DFT results

Within RPBE, Mn interface diffusion at the Ru(0001) ∥ TiN(111) CSL interface (Ti termination) (near-coincidence 16:13 cell, rotated through 13.9°, TiN layer under 0.3% and 0.3% in-plane strain) (remark: the same calculation in r2SCAN missed its lab check; an idealized interface) is found to have an energy of the substitutional Mn above the most stable state of Mn there of 0.00 eV, an energy of the pair of substitutional Mn and a vacancy on Ru sites above the most stable state of Mn there of 1.50 eV and an energy of the Mn interstitial or interstitialcy above the most stable state of Mn there of 3.22 eV.

A Zn atom (bonded to 3 O; to 4 O without the defect; 1.79 Å from the defect) at an O vacancy (charge 0; the missing O was bonded to 2 In and 2 Zn; nearest metals Zn at 1.6 Å, Zn at 1.8 Å, In at 1.8 Å, In at 2.5 Å and Zn at 3.7 Å) in a-InGaZnO (In:Ga:Zn = 3:1:1) was studied in DFT-r2SCAN (remark: such values missed their lab check; a learned potential made the glass), where its quadrupole coupling C_Q of ⁶⁷Zn equals 19.4 MHz and its field-gradient asymmetry η equals 0.14.

The band of the rock of CH3 bonded to C (mixed with the Hf-O stretch of O bonded to C and Hf; the 3rd highest in wavenumber of 3 such; one mode per cell) at the reacting site after the step O-HfCl3* + iPrOH → O-HfCl2(OiPr)* + HCl (earlier: HfCl4 binds at O-H and loses Cl as HCl) on α-cristobalite SiO2(101) with 4.9 single silanols per nm² (1.6 nm² cell) was studied in rev-vdW-DF2 (remark: such values missed their lab check in r2SCAN+rVV10; the product may have lower forms), where its harmonic wavenumber equals 546 cm-1.

The ligand transfer F* + SOCl2 → Cl* + SOFCl, which hands Cl to the added Zr atom (originally bonded to 6 F) on β-ZrF4(100) with one added ZrF4 unit (1.54 nm² cell) was studied in transition-state theory on HSE06-D3(BJ)//r2SCAN+rVV10 (remark: r2SCAN+rVV10 missed its lab check on barriers; a higher saddle may lie on the way; the barrier may be largely the molecule's release from another site), where its log10 of the rate of crossing the barrier in s⁻¹ (from the gas at 1 Torr, per free site, 150 °C) equals -5.5, its log10 of the rate of crossing the barrier in s⁻¹ (from the gas at 1 Torr, per free site, 250 °C) equals -4.4, its log10 of the rate of crossing the barrier in s⁻¹ (from the gas at 1 Torr, per free site, 350 °C) equals -3.6, its log10 of the rate constant of crossing the barrier in s⁻¹ (from the adsorbed state, 150 °C) equals -3.4, its log10 of the rate constant of crossing the barrier in s⁻¹ (from the adsorbed state, 250 °C) equals -0.2 and its log10 of the rate constant of crossing the barrier in s⁻¹ (from the adsorbed state, 350 °C) equals 1.9.

An O atom (bonded to 2 Ga and 1 Zn; 3.22 Å from the defect) at an O vacancy (charge 0; the missing O was bonded to 2 In, 1 Ga and 1 Zn; nearest metals In at 1.7 Å, Ga at 1.8 Å, Zn at 2.2 Å, In at 2.4 Å and In at 3.4 Å) in amorphous In-Ga-Zn oxide (In:Ga:Zn = 3:2:1) was studied in DFT-r2SCAN (remark: such values missed their lab check; a learned potential made the glass), where its quadrupole coupling C_Q of ¹⁷O equals 4.68 MHz and its field-gradient asymmetry η equals 0.30.

Within rev-vdW-DF2, the elementary step CH3CH(CH3)OH* → CH3CH(CH3)O* + H* at the Si/Ti-terminated (0001) surface of Ti5Si3 (remark: the program warned about an electronic state; the saddle is mainly another motion than the bond's breaking) is found to have a O-H distance in the transition state (breaking bond) of 1.05 Å, a magnitude of the transition state's imaginary frequency (rigid slab) of 23 cm-1, a net Bader charge on the adsorbate in the transition state of -0.22 e and a zero-point correction to the forward barrier of -0.10 eV.

the first intermediate in the aqueous cleavage of the Si-O bond of Si(CH2OH)(OH)2-OSiH3 (a cluster model of a low-k film or a silane's monolayer) by H3PO4 (3 further explicit waters, etchant at 1 mol/L, associative path; at this point: adduct) was studied in B3LYP-D4/C-PCM, where its Si-O distance (bond to the leaving group) equals 1.737 Å.

A Ga atom (bonded to 4 O; 2.54 Å from the defect) at an O vacancy with one H 4.6 Å away (charge +1; as H on metal; the missing O was bonded to 1 In and 3 Zn; the metals nearest to the vacant site are Zn at 1.9 Å, Zn at 2.3 Å, In at 2.6 Å, Zn at 2.9 Å and Ga at 3.2 Å) in InGaZnO4 quenched into the amorphous state at 270 K ps⁻¹ was studied in DFT-r2SCAN (remark: not checked against measurements; a learned potential made the glass; includes a lasting rearrangement of the glass; without the cell's charged background, about 0.2 eV higher per unit of positive charge; with the core hole its sign may differ), where its initial-state Ga 1s binding-energy shift (relative to its element's mean in the defect-free film) equals -0.12 eV and its initial-state Ga 1s binding-energy shift (relative to the same atom without the defect) equals -0.03 eV.